First-principles data

monoclinic ZrO2 (P21/c), La on Zr's site, charge 0, spin 1/2, about C1 symmetry, nucleus: Zr with 7 O at 2.01 to 2.34 Å, 2.12 Å from the atom with the most spin
functional: DD-PBE0 on HSE06 geometries
remark: a lower, rearranged state exists
quadrupole coupling eQVzz/h of ⁹¹Zr: -44.2 MHz
net spin on the atom (in its Voronoi cell): -0.014 electrons